First-principles data

Crystal; Case; Functional; Remark; Result
cyclo[CCCH2CH2CCHCH2CH]* + O* → cyclo[CCCH2CH2CCCH2CH]* + OH* on Ru(0001); -; harmonic transition-state theory on RPBE//rev-vdW-DF2; -; "log10 of the forward rate coefficient in s⁻¹ per surface site at 200 °C, for unit coverages of the reactants -0.4; log10 of the forward rate coefficient in s⁻¹ per surface site at 300 °C, for unit coverages of the reactants 2.0; log10 of the forward rate coefficient in s⁻¹ per surface site at 400 °C, for unit coverages of the reactants 3.7; log10 of the backward rate constant in site⁻¹ s⁻¹ at 300 °C and unit coverages 4.4"
reaction Mo(N(CH3)2)4* → Mo(CH3NCH2)(N(CH3)2)3* + H* on Mo(110) precovered with 3.4 C2H5 per nm²; lateral cell area: 1.75 nm²; harmonic transition-state theory on r2SCAN+rVV10//rev-vdW-DF2; "the same calculation in rev-vdW-DF2 missed its lab check on clean surfaces' barriers; may be too fast, as any rise to the separated fragments isn't counted"; "decadic logarithm of the forward rate coefficient in s⁻¹ at 200 °C 9.0; decadic logarithm of the forward rate coefficient in s⁻¹ at 300 °C 9.7; decadic logarithm of the forward rate coefficient in s⁻¹ at 400 °C 10.2; log10(sr) at 300 °C, with sr the reactive sticking coefficient without blocking by the layer 0.0"